{"formula": "DyRu3B2", "sg": "P6/mmm", "case": "C substituting for B, 1 in 12", "xc": "DFT-PBEsol", "substitution energy [eV]": 0.89}
{"formula": "Cl3 Mo1 N1", "sg": "P-1, #2", "case": "sheet, 1 layer", "xc": "r2SCAN+rVV10", "cleavage energy [J/m2]": 0.17}
{"formula": "Co2 Si1 Y5", "sg": "Fmmm, #69", "case": "zinc at the cobalt position (site 1 of 2), 1 in 8", "xc": "DFT-PBEsol", "substitution energy [eV]": -0.30}
{"formula": "MgYAl", "sg": "P63/mmc", "case": "(10-10) surface, 4.4 Å film", "xc": "r2SCAN+SOC", "work function [eV]": 3.11}
{"formula": "Ag1 Si1 Sr1", "sg": "P6_3/mmc, #194", "case": "calcium at the strontium position, 1 in 8", "xc": "DFT-PBEsol", "substitution energy [eV]": 0.08}
{"formula": "Cu3 Mo2 Pt6 W1", "sg": "Cmmm, #65", "xc": "EAM (force field)", "volume [Å³/atom]": 14.5}
{"formula": "BaCa", "sg": "P4/nmm", "case": "(110) surface, 9.9 Å film", "xc": "DFT-r2SCAN", "surface energy [J/m2]": 0.40}
{"formula": "As2 S1 Sc3", "sg": "P-3m1, #164", "xc": "PET-MAD-S 1.6 (machine-learned potential)", "volume [Å³/atom]": 19.6}
{"formula": "ZnPbF6", "sg": "R-3", "case": "(11-20) surface, 13.1 Å film", "xc": "r2SCAN+rVV10", "electron affinity [eV]": 7.01}
{"formula": "Mo1 N2 Zr1(010) surface", "sg": "Pnma, #62", "case": "4.5 Å film", "xc": "DFT-r2SCAN", "mean distance to the nearest neighbour [Å]": 2.032, "distance between the film's outermost nuclei [Å]": 3.031, "shortest distance between two atoms [Å]": 1.986}
{"formula": "MgLa2TiO6", "sg": "P21/c", "case": "Si substituting for O (site 3 of 3), 1 in 24", "xc": "DFT-HSE06", "calculated widest gap near the Fermi level [eV]": 2.053, "calculated gap between filled and empty levels [eV]": 1.690, "net spin moment of the cell [μB]": 2, "largest spin moment on one atom [μB]": 0.626}
{"formula": "Ge1 Pd1 Ru1 Si1", "sg": "Pmn2_1, #31", "case": "zinc at the silicon position, 1 in 8", "xc": "mBEEF", "remark": "doubtful: it includes the strain energy of another functional's geometry", "substitution energy [eV]": 1.39}